{"formula": "Rh3ReAs4", "sg": "Pm, No. 6", "xc": "DFT-r2SCAN", "calculated band gap [eV]": 0.00}
{"formula": "CuBi", "sg": "Pmma", "case": "+2% biaxial strain in the (001) plane", "xc": "HSE06+D3(BJ)", "calculated band gap [eV]": 0.00, "experiment": "unstrained CuBi (phase not stated): band gap 0 eV (a metal, no gap)"}
{"formula": "O3-NaCoO2", "xc": "GW (G0W0 from PBEsol)", "calculated band gap [eV]": 1.71}
{"formula": "SrAl2PbO6", "sg": "R32, No. 155", "xc": "DFT-HSE06", "calculated band gap [eV]": 0.87}
{"formula": "In2Ga2AlSb5", "sg": "I-4m2, No. 119", "xc": "MN12-SX", "calculated band gap [eV]": 0.43}
{"formula": "monoclinic As2Te3", "case": "+3% shear strain between [001] and [010]", "xc": "DFT (LDA)", "calculated band gap [eV]": 0.38, "experiment": "unstrained As2Te3 (monoclinic, C2/m): band gap 1.0 eV (0 K)"}
{"formula": "ordered Tl2Se0.5S0.5", "sg": "R-3m, No. 166", "xc": "DFT-HSE06", "calculated band gap [eV]": 0.00}
{"formula": "FeCo5Ga4", "sg": "P4/mmm, No. 123", "case": "+0.8% biaxial strain in the (100) plane", "xc": "PBEsol+DMFT", "calculated band gap [eV]": 0.00}
{"formula": "ScHfIrCo", "sg": "F-43m, No. 216", "case": "-2% biaxial strain in the (110) plane", "xc": "r2SCAN+SOC", "calculated band gap [eV]": 0.00}
{"formula": "alpha-MnMoO4-type CrVO4", "case": "at 1.5 GPa", "xc": "EV93", "calculated band gap [eV]": 1.09, "experiment": "CrVO4 (phase II) at ambient pressure: band gap 2.6 eV"}
{"formula": "CsH5P2O8", "sg": "P-1", "case": "+1.5% biaxial strain in the (100) plane", "xc": "DFT-HSE06", "calculated band gap [eV]": 7.63}
{"formula": "HfV2N", "sg": "Cmmm, No. 65", "case": "on the lattice of HfTi2N", "xc": "r2SCAN+rVV10", "calculated band gap [eV]": 0.00}
{"formula": "orthorhombic ZnSiN2", "sg": "Pna2_1, No. 33", "xc": "DFT-PBEsol", "calculated band gap [eV]": 3.40}
{"formula": "FrNa2Ag3Sb2", "sg": "R-3m", "xc": "DFT-HSE06", "calculated band gap [eV]": 1.17}
{"formula": "Co2Ga2S5", "sg": "P6_3/mmc, No. 194", "case": "on the lattice of Fe2Ga2S5", "xc": "DFT-HSE06", "calculated band gap [eV]": 0.00}
{"formula": "CuGaP2Se6", "sg": "P-31c, No. 163", "case": "on the lattice of AgGaP2Se6", "xc": "evGW@r2SCAN", "calculated band gap [eV]": 1.15}
{"formula": "MgPd2", "sg": "Pnma", "xc": "HISS", "calculated band gap [eV]": 0.00}
{"formula": "TaCu2Al", "sg": "P63/mmc", "xc": "LAK", "calculated band gap [eV]": 0.00}
{"formula": "C6H5ClN2", "sg": "P-1, No. 2", "xc": "HISS", "calculated band gap [eV]": 4.03}
{"formula": "Ba3Sb2P", "sg": "P-62m, No. 189", "xc": "DFT-PBEsol", "calculated band gap [eV]": 0.20}
{"formula": "CuCr4AlSe8", "sg": "F-43m, No. 216", "case": "+2% uniaxial strain along [110], other dimensions held", "xc": "DFT-HSE06", "calculated band gap [eV]": 0.94}
{"formula": "SrCu2GeS4", "sg": "I-42m, No. 121", "case": "on the lattice of CaCu2GeS4", "xc": "DFT-HSE06", "calculated band gap [eV]": 2.63, "experiment": "unstrained SrCu2GeS4 (trigonal): band gap 2.8 eV"}
{"formula": "MnFe2Ga", "sg": "P4/mmm, No. 123", "xc": "HISS", "calculated band gap [eV]": 0.00}
{"formula": "TaHgCu", "sg": "P4/nmm", "xc": "revTPSS", "calculated band gap [eV]": 0.00}
{"formula": "PbNb6O16", "sg": "Amm2, No. 38", "xc": "DFT-HSE06", "calculated band gap [eV]": 3.05}
{"formula": "Cs6GaBAs4", "sg": "C2, No. 5", "xc": "DFT (LDA)", "calculated band gap [eV]": 1.03}
{"formula": "UFe3B2", "sg": "P6/mmm, No. 191", "xc": "M06-SX", "calculated band gap [eV]": 0.00}
{"formula": "LaGa2", "sg": "P6/mmm, No. 191", "case": "+2% uniaxial strain along [1-100], other dimensions held", "xc": "DFT (LDA)", "calculated band gap [eV]": 0.00, "experiment": "unstrained LaGa2 (P6/mmm): band gap 0 eV (a metal, no gap)"}
{"formula": "PtTaNbTe6", "sg": "Cm, No. 8", "case": "-3% biaxial strain in the (001) plane", "xc": "HSE12s", "calculated band gap [eV]": 0.00}
{"formula": "ScB12", "sg": "Fm-3m, No. 225", "case": "at 3 GPa", "xc": "DFT-HSE06", "calculated band gap [eV]": 0.00, "experiment": "ScB12 (phase not stated) at ambient pressure: band gap 0 eV (a metal, no gap)"}
{"formula": "PbHg5S4Se2", "sg": "P3m1", "case": "on the lattice of PbCd5S4Se2", "xc": "BEEF-vdW", "calculated band gap [eV]": 0.00}
{"formula": "NiPdAu7", "sg": "P-31m, No. 162", "xc": "DFT-r2SCAN", "calculated band gap [eV]": 0.00}